{"formula": "low-cristobalite SiO2(101) (single-silanol coverage: 4.9 nm⁻²)", "case": "band of the symmetric Si-C stretch of CH3 bonded to Si (mixed with the Si-O stretch of O bonded to C and Si; motion of the slab's own bonds; one mode per cell) at the reacting site after the step O-H* + SiMe3(OMe) → O-SiMe2(OMe)* + CH4, A_cell = 1.6 nm²", "xc": "GGA-PBEsol", "remark": "the product may have lower forms", "d_avg of the bonds involved in the stretching mode [angstrom]": 1.851}
{"formula": "perovskite SrTiO3:Ba,Zr (1 Ba_Sr + 1 Zr_Ti per 8 f.u.)", "case": "one quasi-random cell, stress-free, space group R3, pseudocubic axes a ≤ b ≤ c", "xc": "r2SCAN+rVV10", "remark": "not checked against measurements", "lattice parameter a [angstrom]": 3.942, "unit-cell edge length b [angstrom]": 3.942, "c [angstrom]": 3.942, "formula unit volume Vfu [Å³]": 61.24, "⟨B–X–B⟩ angle (B = octahedral cation, X = bridging anion) [°]": 169.1}
{"formula": "SiH2I2 adsorbed on bare Cu(100)", "case": "coverage 0.99 per nm², intact", "xc": "r2SCAN+rVV10", "remark": "at best metastable, as a reacted form is lower in r2SCAN+rVV10", "shortest adsorbate–surface I–Cu distance [angstrom]": 2.78, "shortest adsorbate–surface Si–Cu distance [angstrom]": 2.26, "shortest adsorbate–surface H–Cu distance [angstrom]": 1.64, "maximum adsorption-induced I–Si bond length change [angstrom]": 0.202, "maximum adsorption-induced Si–H bond length change [angstrom]": 0.200}
{"formula": "wurtzite GaN", "sg": "P63mc", "case": "Be on Ga's site next to Mn on Ga's site, charge -1, spin 2, about Cs symmetry, nucleus: N with 1 Be at 1.83 Å, 1 Mn at 1.92 Å and 2 Ga at 1.97 Å, 1.92 Å from the atom with the most spin", "xc": "DD-PBE0 on HSE06 geometries", "remark": "the sign means little, as η is near 1", "¹⁴N quadrupole coupling constant e²qQ/h [MHz]": -1.47}
{"formula": "amorphous HfO2 slab, bare before O was replaced by 2 Cl at 0.8 per nm²", "case": "recoil ejection of Hf from the surface, Hf launched straight out along the surface normal, E_recoil = 18.69 eV, 5×Hf-O + 1×Hf-Cl bonds, 1.50 Å under the highest atom, A = 1.19 nm², T = 0 K, one run", "xc": "r2SCAN molecular dynamics", "remark": "a learned potential made the glass", "polar angle of the HfClO2 flight direction upon escape from the surface [°]": 24, "E∥ of HfClO2 as it clears the surface [eV]": 0.30, "kinetic energy of HfClO2 in its center-of-mass frame as it clears the surface [eV]": 1.13, "E_kin of the slab at the instant the ejected HfClO2 clears the surface [eV]": 1.52, "largest displacement of any substrate atom when the HfClO2 fragment breaks free of the surface [angstrom]": 0.84}
{"formula": "EtSH adsorbed on AlN(10-10), with one NH2 on each top Al and one H on each top N", "case": "coverage 1.08 per nm², intact", "xc": "r2SCAN+rVV10", "shortest S-H···N hydrogen bond length, from adsorbate H to acceptor N [angstrom]": 2.20, "maximum adsorption-induced S–H bond length change [angstrom]": 0.015}
{"formula": "amorphous multicomponent oxide with In, Ga and Zn cations in a mole ratio of 1:1:2", "case": "In atom (bonded to 5 O; to 6 O without the defect; 2.02 Å from the defect) at an O vacancy with one H 2.4 Å away (charge -1; as H on metal; the missing O was bonded to 1 In, 1 Ga and 2 Zn; the metals nearest to the vacant site are Zn at 1.5 Å, Zn at 1.6 Å, In at 2.0 Å, Ga at 3.0 Å and Ga at 3.6 Å)", "xc": "r²SCAN", "remark": "not checked against measurements; a learned potential made the glass; it may ionize in a larger cell; metals trap two of the electrons, and in HSE06 such forms are almost never as stable as charge +1; includes a lasting rearrangement of the glass; without the cell's charged background, about 0.2 eV higher per unit of positive charge; with the core hole its sign may differ", "In 1s XPS binding energy shift (initial-state approximation) referenced to the mean of all In sites in the defect-free film [eV]": 0.19, "initial-state indium 1s core-electron binding energy minus that of the same atom without the defect [eV]": 0.43}
{"formula": "cubic diamond (C)", "case": "Sn_{C}-B_{C} complex, charge +1, C3v symmetry, atom: the defect's B, with 3 C and 1 Sn as neighbours", "xc": "r²SCAN", "largest eigenvalue of the on-site force-constant matrix (all other atoms held fixed) [eV/Å²]": 40.8, "middle eigenvalue of the on-site force-constant matrix with all other atoms held fixed [eV/Å²]": 39.3, "smallest eigenvalue of the on-site force-constant matrix with all other atoms held fixed [eV/Å²]": 32.7}
{"formula": "otherwise H-covered Si(110)", "case": "those unreacted Si-H bonds that were held in place (7 per cell) around the step SiHCl3(g) → SiHCl2* + Cl* (at two bonded surface atoms (bare Ge and bare Ge)), 1.3 nm² cell", "xc": "finite-field PBEsol", "remark": "not checked against measurements; the product may have lower forms; each bond is taken as a local mode", "total integrated IR intensity of their stretching bands after the step (out-of-plane polarization) [km/mol]": 30}
{"formula": "yttrium-doped Hf0.5Zr0.5O2 in the polar Pca2_1 phase, Y on 12.5% of cation sites with compensating V_O on 3.12% of O sites", "case": "lattice-matched to the polar phase's (111) plane under -2% biaxial strain, own minimum-energy orientation, cation disorder from a single Hf14Zr14Y4O62 SQS", "xc": "r²SCAN", "remark": "not checked against measurements", "pseudocubic short-axis length [angstrom]": 5.078, "second-longest pseudocubic lattice parameter [angstrom]": 5.115, "longest pseudocubic lattice constant [angstrom]": 5.223}
{"formula": "amorphous indium zinc oxide with an atomic In:Zn ratio of 1:5", "case": "O atom (bonded to 4 Zn; 3.61 Å from the defect) at an O vacancy (charge 0; the missing O was bonded to 4 Zn; nearest metals Zn at 1.7 Å, Zn at 1.8 Å, Zn at 1.9 Å, Zn at 2.1 Å and Zn at 3.2 Å)", "xc": "LAK on r2SCAN geometries", "remark": "such values missed their lab check; a learned potential made the glass; it may ionize in a larger cell", "¹⁷O QCC (C_Q) [MHz]": 2.33}
{"formula": "amorphous gallium zinc oxide with an atomic Ga:Zn ratio of 1:2", "case": "O atom (bonded to 4 Zn; 2.48 Å from the defect) at an O vacancy (charge +2; the missing O was bonded to 4 Zn; nearest metals Zn at 1.9 Å, Zn at 2.1 Å, Zn at 2.4 Å, Zn at 3.0 Å and Zn at 3.3 Å)", "xc": "r²SCAN", "remark": "not checked against measurements; a learned potential made the glass; without the cell's charged background, about 0.2 eV higher per unit of positive charge; with the core hole its sign may differ", "O 1s XPS binding energy shift (initial-state approximation) referenced to the mean of all O sites in the defect-free film [eV]": -0.05, "initial-state oxygen 1s core-electron binding energy minus that of the same atom without the defect [eV]": 0.36}